DFT results

[DFT-r2SCAN] ZB GaAs, Os_Ga, net magnetization 0 μB (q = +1), 1 μB (q = 0) (remark: such barriers missed their lab check, and real ones can be far lower): activation barrier for capture of an electron at charge +1, Marcus model = 0.09 eV, classical hole-capture energy barrier from the crossing of the configuration-coordinate curves, initial charge 0 = 0.47 eV, hole capture barrier from Marcus theory (initial charge state 0) = 0.41 eV